When the (110) facet of Ni2ZrSc (space group Fm-3m, No. 225) (t_film = 6.7 Å) is calculated with GAM, the surface energy is 1.69 J m-2.
We ran r2SCAN meta-GGA on LiBC (space group P63/mmc, No. 194) and found that its calculated E_gap is 1.09 eV.
When neutral interstitial oxygen in BeO (space group P63/m, No. 176) (supercell size: 36 atoms) is calculated with revPBE0, the calculated maximum gap around the Fermi energy is 8.392 eV and the calculated energy of the lowest unoccupied state relative to the highest occupied state is 8.392 eV. In the lab, undoped BeO (P63mc) shows a band gap of 10.6 eV.
When a sheet of Sn2Se3 (space group R-3m) (3 layers) is calculated with r2SCAN+D3(BJ), the average nearest-neighbour interatomic distance is 2.773 Å, the vertical distance between the top and bottom atoms is 25.55 Å and the mean interlayer distance is 9.473 Å.
We ran r2SCAN+D3(BJ)-ATM on the (101) surface of Cu2ZrF8 (space group I422) (14.1 Å film) and found that its max. atomic spin moment m_s is 0.786 μ_B.
We ran r2SCAN meta-GGA on the (100) surface of NaLiZnO2 (space group C2/m) (5.3 Å film) and found that its calculated E_gap is 2.37 eV.
When Fe8Mn (space group I4/mmm, No. 139) is calculated with HSE06 hybrid DFT, the total magnetic moment per atom is 2.82 μB/atom.
When MgS (space group P42/mnm, No. 136) is calculated with DFT (PBEsol), the formation energy per atom is -1.39 eV per atom. As measured, MgS (Fm-3m) has a formation enthalpy of -346 kJ/mol (298.15 K).
When a neutral oxygen vacancy defect (site 1 of 2) in InScO3 (space group R3, No. 146) (40-atom cell, chemical potentials of the pure elements) is calculated with MACE-MPA-0 (machine-learned potential), the formation energy E_f is 5.00 eV.
We ran r2SCAN meta-GGA on ZrMg14Ca (space group P-6m2, No. 187) and found that its DOS within ~0.4 eV of E_F is 0.499 states/eV per atom.
When the (010) facet of monoclinic BiBa2SbO6 (t_film = 9.0 Å) is calculated with r2SCAN+D4, the electron affinity (EA) is 3.67 eV.
When a tin atom occupying a copper lattice site in AlCuPt2 (space group P4/mmm, No. 123) (on 1 of 8 sublattice sites) is calculated with r2SCAN meta-GGA, the ΔE_sub is 0.71 eV.
We ran DFT (PBEsol) on Pt4YGe (space group Pmma, No. 51) (remark: without LO-TO splitting) and found that its highest phonon wavenumber at q = 0 (without LO–TO splitting) is 249 cm⁻¹.
When CuPt2W (space group Cmmm, No. 65) is calculated with optPBE-vdW, the DOS within ~0.4 eV of E_F is 0.530 states/eV per atom.
We ran DFT (PBEsol) on the (110) facet of AgPd2V (space group P4/mmm, No. 123) (t_film = 9.8 Å) and found that its surface energy is 1.79 J m-2.
We ran WC on the (11-20) facet of AlInPSb (space group P3m1, No. 156) (t_film = 8.5 Å) (remark: doubtful: it includes the strain energy of another functional's geometry) and found that its surface energy is 0.53 J m-2.
We ran HSE06 hybrid DFT on PdRb2SSe (space group Cmc21, No. 36) and found that its cell volume per atom is 29.1 Å³/atom.
We ran r2SCAN meta-GGA on the (10-11) facet of Ag2SrLi2P2 (space group R-3m, No. 166) (t_film = 11.0 Å) and found that its ionization potential (IP) is 3.56 eV.
We ran N12 on the (110) surface of MgHgTe2 (space group I-42d) (9.1 Å film) and found that its ionization potential (IP) is 5.12 eV.
When Sn3Ge8Si3 (space group P1, No. 1) is calculated with DFT-LDA, the DOS within ~0.4 eV of E_F is 0.068 states/eV per atom.
When BaBr2F8 (space group I-4, No. 82) is calculated with DFT-LDA, the calculated maximum gap around the Fermi energy is 3.135 eV and the calculated energy of the lowest unoccupied state relative to the highest occupied state is 3.135 eV.
We ran WC on a palladium atom occupying a silver lattice site in AgCa2O6I (space group R3, No. 146) (on 1 of 4 sublattice sites) (remark: doubtful: it includes the strain energy of another functional's geometry) and found that its ΔE_sub is 1.09 eV.
We ran HSE06 hybrid DFT on Li substituting for Mg in BaMg2Si2 (space group I4/mmm) (1 in 10) and found that its DOS within ~0.4 eV of E_F is 0.172 states/eV per atom.
We ran DFT (PBEsol) on a neutral zirconium-on-gallium antisite in GaCoRuZr (space group F-43m, No. 216) (supercell size: 32 atoms) and found that its DOS within ~0.4 eV of E_F is 0.394 states/eV per atom.